DFT results

| compound | space group | system | theory | remark | highest Γ-point phonon frequency [cm⁻¹] |
|---|---|---|---|---|---|
| gamma′-Ni3Al | Pm-3m | +3.6% biaxial strain in the (110) plane, other dimensions held | SOGGA | without LO-TO splitting | 325 |
| Al5GaSb6 | P-4m2 | - | DFT-r2SCAN | without LO-TO splitting | 343 |
| TaNb3Mo4 | Pmmm | - | DFT-PBEsol | without LO-TO splitting | 256 |
| AuAsTe4 | C2/m | [100] axis strained uniaxially by -0.75% | DFT-r2SCAN | without LO-TO splitting | 152 |
| HgMgSe2 | Pmn21 | - | DFT-HSE06 | without LO-TO splitting | 261 |
| SnHgN2 | I-42d | cell parameters taken from CdSnN2 | PET-OMat-S (machine-learned potential) | without LO-TO splitting | 656 |
| GaBa | R-3m | [11-20] axis strained uniaxially by +1.5% | DFT-PBEsol | without LO-TO splitting | 213 |
| CsCl-type PdLi | Pm-3m | - | AM05 | without LO-TO splitting | 396 |
| Ni4PtZr | F-43m | pressure: 2.5 GPa | vdW-DF2 | without LO-TO splitting | 336 |
| CrB-type NbB | - | - | DFT-r2SCAN | without LO-TO splitting | 605 |
| AlCoHf4 | I422 | - | DFT-PBEsol | without LO-TO splitting | 347 |
| Ni2FeMn3 | P4/mmm | - | DFT-r2SCAN | without LO-TO splitting | 291 |
| Zn2HgTe3 | P3m1 | [1-100]–[11-20] shear strain: +3.6% | DFT-PBEsol | without LO-TO splitting | 185 |
| MgZr2Au3 | P4/mmm | - | EAM (force field) | doubtful: it relaxed to a cell whose proportions differ from the given one's by over 8%; without LO-TO splitting | 222 |
| GaLaCO | R-3m | - | SevenNet-l3i5+D3(BJ) (machine-learned potential) | without LO-TO splitting | 586 |
| BeHg2MgTe4 | P-4m2 | - | DFT-r2SCAN | without LO-TO splitting | 415 |
| Si4GeSn3 | Pmm2 | +0.8% biaxial strain in the (010) plane | DFT-r2SCAN | without LO-TO splitting | 426 |
| Lu4Ba3O9 | R3 | - | DFT-r2SCAN | without LO-TO splitting | 685 |
| Ti2ZrB6 | R-3m | cell parameters taken from Ti2GaB6 | DFT-PBEsol | without LO-TO splitting | 980 |
| PdNiP | P-62m | - | DFT-r2SCAN | without LO-TO splitting | 336 |
| GePb2C2Sn | I-4m2 | - | DFT (LDA) | without LO-TO splitting | 556 |
| AlLiSiSe4 | I-4 | - | DFT-HSE06 | without LO-TO splitting | 425 |
| Zn3RuPt2Zr3 | P-62m | - | PET-OMAD-S (machine-learned potential) | without LO-TO splitting | 225 |
| In2LiSbTe2 | I-4m2 | - | PET-OMAD-S (machine-learned potential) | without LO-TO splitting | 334 |
| SnNi | Cmcm | - | DFT-r2SCAN | without LO-TO splitting | 229 |
| MgGaPd2 | Fm-3m | - | DFT-r2SCAN | without LO-TO splitting | 282 |
| TaZr2SiC4 | P3m1 | biaxially strained by +3% in the (11-20) plane | MACE-MPA-0 (machine-learned potential) | without LO-TO splitting | 620 |
| BaLiN | P42/mmc | cell parameters taken from LiSrN | DFT-PBEsol | without LO-TO splitting | 619 |
| B2 ZnAu | - | - | DFT-HSE06 | without LO-TO splitting | 137 |
| Mg2BN2Cl | C2/c | cell parameters taken from Mg2BN2Br | DFT-r2SCAN | without LO-TO splitting | 1730 |
| PbY2CdO6 | R3 | cell parameters taken from CdBi2PbO6 | DFT-HSE06 | without LO-TO splitting | 520 |
| NbIrSi | F-43m | - | DFT-PBEsol | without LO-TO splitting | 288 |